First-principles data

A C atom (in C2H4; bonded to 2 H and C, and to Si of the surface) of reacted C2H4 (turned into C3H7 (with CH3 from the slab, on Si)) on a-SiO2 (4.1 Si-CH3/nm²) (coverage 0.69 per nm²) was studied in r2SCAN on r2SCAN+rVV10 geometries (remark: one small patch, and a learned potential made the glass; other products may be lower), where its Bader charge of C (ground state) equals -0.75 e, its Bader charge of C (with the core hole, counting its charge) equals -1.38 e and its adsorbate's gain of Bader electrons with the core hole (which overstates the charge transfer) equals 0.35. A C atom (bonded to H, C and N; one of 2 alike) of intact adsorbed imidazole on Si(100)-(2×1), with one Cl on each dimer atom (coverage 0.85 per nm²) was studied in r2SCAN on r2SCAN+rVV10 geometries (remark: a bond of the surface opens), where its Bader charge of C (ground state) equals 0.35 e and its range of the initial-state C 1s shifts over the like atoms (highest less lowest) equals 0.18 eV.